InAl4P5 (R3m), (11-20)-oriented surface, 7.8-Å-thick slab / PET-OMAD-S+D3(BJ) (machine-learned potential) / surface energy 1.2 J/m2
B2 TiFe, (110)-oriented surface, 16.5-Å-thick slab / DFT-LDA / calculated band gap 0.0 eV; vs experiment: bulk TiFe (CsCl type, Pm-3m): band gap = 0 eV (a metal, no gap)